gallium zinc oxide (amorphous, 2 Ga per 1 Zn), O atom (neighbours Ga at 1.80 Å (which has 4 O), Ga at 1.81 Å (4 O), Zn at 2.01 Å (4 O)), defect-free, melt-quenched sample 3, broadened by 1 eV, energy scale aligned to the experimental peak of ZnO by r²SCAN with half a core hole (remark: such values missed their lab check; a learned potential made the glass) → O K-edge absorption onset at a cross section of 0.25 Mb 532.94 eV, center of gravity of the O K-edge absorption from 528 to 548 eV 539.46 eV, X-ray absorption peak energy E_p (O K edge, 1st of 3 peaks) 535.5 eV, position of the 2nd of 3 oxygen K-edge absorption peaks 537.8 eV, E_peak (O K-edge absorption, peak 3 of 3) 544.0 eV